When Y₂TiAlO₆ (P4/mmm) is calculated with DFT-PBEsol, the density of states at the Fermi level is 0.320 states/eV per atom.

When rocksalt TiN (+2% axial strain along [001] at fixed cross-section) is calculated with DFT-PBE, the density of states at the Fermi level is 0.423 states/eV per atom and the avg. Fermi velocity vF is 7.112 10⁵ m/s.

We ran TPSS on HfCl3 (P-31m) and found that its density of states at the Fermi level is 0.727 states/eV per atom.

We ran DFT-r2SCAN on CuZnTlSb₂ (Pmmm) (remark: doubtful) and found that its density of states at the Fermi level is 0.471 states/eV per atom.

When Mo (Im-3m) is measured, the shear modulus is 125 GPa (bcc, polycrystal), the Young's modulus is 320 GPa (bcc), the C11 is 440.8 GPa (single crystal, 298 K, adiabatic) and the C12 is 167.6 GPa (single crystal, 300 K, adiabatic). When body-centered cubic Mo is calculated with DFT-PBEsol, the density of states at the Fermi level is 0.582 states/eV per atom, the avg. Fermi velocity vF is 8.237 10⁵ m/s, the Voigt–Reuss–Hill shear modulus is 126.5 GPa, the E_VRH is 330.2 GPa, the elastic constant C11 is 497.2 GPa and the elastic constant C12 is 173.8 GPa.

We ran vdW-DF-cx on TaGeSi (I4mm) (on the lattice of WGeSi) and found that its density of states at the Fermi level is 0.267 states/eV per atom and its avg. Fermi velocity vF is 8.207 10⁵ m/s.

When MgCrO₂ (R3̄m) is calculated with DFT (LDA) (remark: not the ground state), the density of states at the Fermi level is 0.394 states/eV per atom, the avg. Fermi velocity vF is 3.097 10⁵ m/s, the spin polarization P close to the Fermi level is -45.39 % and the largest local magnetic moment (spin contribution) is 1.961 μ_B.

We ran WC on face-centered cubic Pd and found that its density of states at the Fermi level is 2.625 states/eV per atom and its avg. Fermi velocity vF is 2.489 10⁵ m/s.

When RuSi₂ (Fm3̄m) is calculated with DFT-PBE, the density of states at the Fermi level is 0.908 states/eV per atom.

We ran DFT-PBE on Ti₃Pd (Pm3̄m) (remark: doubtful) and found that its density of states at the Fermi level is 1.543 states/eV per atom and its avg. Fermi velocity vF is 2.277 10⁵ m/s.

We ran DFT (LDA) on FeBN2 (P-6m2) (remark: doubtful: it relaxed to a cell whose proportions differ from the given one's by over 8%) and found that its density of states at the Fermi level is 0.406 states/eV per atom and its avg. Fermi velocity vF is 3.300 10⁵ m/s.

When Pb₂BiPO₆ (P4/mmm) is calculated with DFT-PBEsol, the density of states at the Fermi level is 0.158 states/eV per atom.